According to DFT (PBEsol), GaAl4N5 (space group I4/m) (remark: doubtful) has a hole mass (harmonic mean over directions) of 0.586 m_e. At the SCAN+rVV10 level, ordered In0.5Ga1.5S2Te (space group P1, #1) shows a hole mass (harmonic mean over directions) of 0.505 m_e and an energy of mixing from Ga2S2Te and In2S2Te in the Cc structure of -4.283 meV/atom. According to r2SCAN meta-GGA, O4 Ta1 Y1 (space group C2/m, #12) (remark: doubtful: two programs disagree under PBEsol) has a hole mass (harmonic mean over directions) of 8.872 m_e. According to AK13, In6AlP4As3 (space group R3m) has a hole mass (harmonic mean over directions) of 0.276 m_e. At the DFT (PBEsol) level, ZnHfF6 (space group R-3) (remark: doubtful) shows a hole mass (harmonic mean over directions) of 1.231 m_e. According to DFT (PBEsol), Cl2 Li4 O1 (space group I4/mmm, #139) (remark: doubtful) has a hole mass (harmonic mean over directions) of 1.817 m_e. At the DFT (PBEsol) level, Cs2CaSe2 (space group Ibam) shows a hole mass (harmonic mean over directions) of 1.042 m_e, a shear modulus (Hill average) of 5.38 GPa, a Young's modulus (Hill average) of 14.65 GPa, a Poisson's ratio (Hill average) of 0.361 and a longitudinal speed of sound in a polycrystal of 2.547 km/s. According to r2SCAN meta-GGA, LiHfIrGe (space group F-43m) has a hole mass (harmonic mean over directions) of 0.613 m_e.